Calculated properties

With HSE06 ΔSCF on r2SCAN geometries, we obtain for the O atom (of those within 4 Å) whose 1s level changes most at an O vacancy holding one H (charge -1; with two electrons trapped on metals) in amorphous phase of InGaZnO4 (3 K/ps quench) (remark: not checked against measurements; a learned potential made the glass; some sites may ionize in a larger cell; some sites include a lasting rearrangement of the glass; most sites are probably less stable than at charge +1) an O 1s ΔBE spread (1σ over 19 sites) of 0.43 eV.
With transition-state theory on rev-vdW-DF2//r2SCAN+rVV10, we obtain for MoOCl4 adsorbed on methylated amorphous SiO2 with 2.8 × 10¹⁴ Si-CH3/cm² and 1.4 × 10¹⁴ OH/cm² (SiOCH model) (10 Pa gas pressure, 1.45 nm² cell) (remark: not checked against measurements; one patch of a glass that a learned potential made; the slab may have a lower form) a log10 of the equilibrium fractional coverage by the intact molecule at 250 °C, ignoring reactions of -8.0.